First-principles data

| Compound | Theory | Energy difference ΔE with respect to the starting configuration [eV] |
|---|---|---|
| Si: silicon with 2 Sb added and 1 Si removed, in charge state +1, structure 150f7c | PBEsol | 0.93 |